Compound	Space group	System	Functional	Remark	Result
β-BaMo₂TeO₉	-	(102) surface plane	r2SCAN+rVV10	a learned potential puts a cut that couldn't be used 0.07 J/m² lower	semilocal electron affinity 4.97 eV; semilocal ionisation energy 8.05 eV
Ca₇Ag₁₆PdTe₁₆	No. 12	-	HSEsol	-	calculated band gap 0.59 eV